## splitting of surface-bound OH into adsorbed hydrogen and oxygen atoms on Si-terminated TaSi<sub>2</sub>(10-12)
harmonic transition-state theory on rev-vdW-DF2 results
remark: this method missed its lab check on barriers; the surface itself rearranges
lg(k<sub>rev</sub>/s⁻¹) at 300 °C, site-normalised, unit coverages: 0.6

## indium(III) phosphide (space group F-43m), compressed along the [110] axis, cell otherwise free to relax
r2SCAN results
ΔV/V<sub>0</sub> at a compressive strain of 0.8%: -0.4 %
ΔV/V<sub>0</sub> at a compressive strain of 2%: -0.9 %
ΔV/V<sub>0</sub> at a compressive strain of 4%: -1.9 %
ΔV/V<sub>0</sub> at a compressive strain of 6%: -3.0 %
ΔV/V<sub>0</sub> at a compressive strain of 8%: -4.1 %
ΔV/V<sub>0</sub> at a compressive strain of 10%: -5.3 %

## polar orthorhombic (Pca21) ZrO<sub>2</sub> with Ga on 3.12% of the cation sites and F on 1.56% of the anion sites, all stresses relaxed to zero, one SQS model Zr<sub>31</sub>GaO<sub>63</sub>F, homogeneous (not domain-wall) switching with polar and spacer layers swapped
r2SCAN results
remark: not checked against measurements; another path to the same state is lower
ferroelectric switching barrier: 73.5 meV per formula unit

## MoOCl(ads) → MoO(ads) + Cl(ads) on the Mo(110) surface
r2SCAN+rVV10//rev-vdW-DF2 results
remark: this method puts whole depositions too far uphill
reaction energy relative to isolated adsorbed species, without coadsorbate interactions: 0.13 eV

## bismuth substituted on the hafnium site at the 180° domain wall on (010) in ferroelectric Pca2_1 Hf<sub>0.5</sub>Zr<sub>0.5</sub>O<sub>2</sub>, cations ordered in alternating (001) layers, Pbca-type wall reversing the tetragonal pattern but keeping polar-layer registry, q = -1 defect on the (0, 0, 0) site of the paraelectric parent cell, one per 53 Å² of wall, switching path with O going through the cation plane
PBEsol on r2SCAN+rVV10 geometries results
remark: not checked against measurements
E<sub>b</sub> of the pristine domain wall (same wall area): 0.729 eV

## aluminium nitride (space group P6<sub>3</sub>mc), wurtzite-type, sheared along [0001] on (11-20) with the remaining stresses relaxed to zero
r2SCAN results
remark: past the first instability in r2SCAN
true stress in shear at 28% strain: 28.7 GPa
true stress in shear at 31.5% strain: 28.1 GPa
true stress in shear at 35% strain: -12.4 GPa

## indium gallium zinc oxide (space group P2/m), P dopant on an O site (PO), Ga and Zn ordered in rows, charge 0, spin 1/2, on the O site with 2 Ga and 2 Zn at a mean 2.03 Å, about Cs symmetry, nucleus: O with 1 Ga at 1.90 Å and 3 In at 2.18 to 2.24 Å, 3.09 Å from the atom with the most spin, mean of 2 alike
HSE06 results
remark: this charge is never the stable one
¹⁷O A-tensor eigenvalue of smallest magnitude: -8.46 MHz
¹⁷O A-tensor eigenvalue of intermediate magnitude: -8.70 MHz
¹⁷O principal hyperfine coupling constant (largest in magnitude): -19.3 MHz
core-polarization contribution to the ¹⁷O isotropic hyperfine coupling constant: 2.67 MHz

## polar Pca2_1 Hf<sub>0.5</sub>Zr<sub>0.5</sub>O<sub>2</sub>(001) slab between the (110) faces of two tungsten electrodes shorted together, 8 cation planes thick, ordered alloy, bcc W strained to fit the film, abrupt single-domain model, polarization counted from cubic fluorite, with 1 O removed for each outermost cation at its top interface, polarized away from the top interface, planes counted from the interface that the polarization points away from
r2SCAN+rVV10 results
remark: not checked against measurements
out-of-plane polar cation–anion displacement in cation layer 2: 0.30 Å
out-of-plane polar cation–anion displacement in cation layer 3: 0.31 Å
out-of-plane polar cation–anion displacement in cation layer 4: 0.31 Å
out-of-plane polar cation–anion displacement in cation layer 5: 0.32 Å
out-of-plane polar cation–anion displacement in cation layer 6: 0.32 Å
out-of-plane polar cation–anion displacement in cation layer 7: 0.32 Å

## single Mo atom adsorbed on Ir(100)
r2SCAN+rVV10 results
remark: this method missed its lab check on barriers
E<sub>d</sub> (hopping, easiest direction): 1.352 eV
adatom–substrate atom exchange barrier: 1.017 eV

## Ba2Cd3Bi4 (space group Cmce), r2SCAN structure, axes a < c < b
r2SCAN + SOC results
remark: without dispersion, so weakly bound layers or chains may lie too far apart
ballistic conductance per unit area across the (001) plane: 0.0766 ×10¹⁵ S/m²
ballistic conductance per unit area across the (100) plane: 0.261 ×10¹⁵ S/m²
ballistic conductance per unit area across the (010) plane: 0.0599 ×10¹⁵ S/m²
ballistic conductance per unit area across the (110) plane: 0.245 ×10¹⁵ S/m²
ballistic conductance per unit area across the (101) plane: 0.221 ×10¹⁵ S/m²
ballistic conductance per unit area across the (011) plane: 0.0743 ×10¹⁵ S/m²

## Si<sub>0.5</sub>Ge<sub>0.5</sub>(100) slab with one Si-bound OH and one Ge-bound H per dimer, alternating between the two sides of the row, C atom (in CO2; bonded to 2 O, and to Ge of the surface) of reacted CO2 (inserted into a surface Ge-Si bond), θ = 0.82 nm⁻²
HSE06 ΔSCF on r2SCAN+rVV10 geometries results
remark: not checked against measurements; one random arrangement of the alloy; other products may be lower; less sure, as electrons probably drifted into a level that the hole pulls down
C 1s binding energy shift relative to C bonded to 2 O in gas-phase CO<sub>2</sub>: -5.73 eV

## an extra Ru atom in amorphous Zr2Al2O7, charge 0, mean over cells
r2SCAN results
remark: a learned potential made the glass
Bader charge of Ru at the transition state of migration: 0.14 e
total spin moment at the transition state (TS) of the hop: 0 Bohr magnetons
shortest interatomic distance to Ru at the migration transition state: 2.06 Å
strain energy of the glass at the transition state of migration: 1.88 eV

## bare Au(111), ordered monolayer of the phosphonic acid C6H7O3P (R-PO(OH)2 → RPO3H* + ½ H2, R = phenyl), 3.43 molecules per nm², 1 per cell
rev-vdW-DF2 results
remark: this kind of calculation missed its lab check; such tilts were far too large; without the herringbone reconstruction
θ<sub>tilt</sub> of the chains (vs surface normal): 36 deg

## the gas-phase ion-pair formation e⁻ + Sb(NMe2)2 → Sb(NMe2)⁺ + NMe2⁻ + e⁻
PBE0-D3(BJ)//ωB97X-D3(BJ) results
remark: not checked against measurements
thermochemical threshold at 0 K: 8.44 eV

## second transition state in the aqueous cleavage of the Si-O bond of Si(NH2)2(OH)-OSiH3 (a cluster model of silicon oxynitride) by H3PO4, 3 further explicit waters, etchant at 1 mol/L, associative path; at this point: 2 H transfers
ωB97M-V/SMD//B3LYP-D4 results
Wiberg index of the scissile Si–O bond to the leaving group: 0.68
intrinsic atomic orbital (IAO) charge on the Si center: 1.82 e
IAO charge on the leaving O: -1.02 e

## cyclo[C(CH(CH<sub>3</sub>)<sub>2</sub>)CH<sub>2</sub>CH<sub>2</sub>CH(CH<sub>3</sub>)CHCH]* → cyclo[C(CH(CH<sub>3</sub>)<sub>2</sub>)CH<sub>2</sub>CH<sub>2</sub>C(CH<sub>3</sub>)CHCH]* + H* on Ru(10-15)
RPBE//rev-vdW-DF2 results
intrinsic activation energy of the surface step, from the adsorbed reactant: 0.32 eV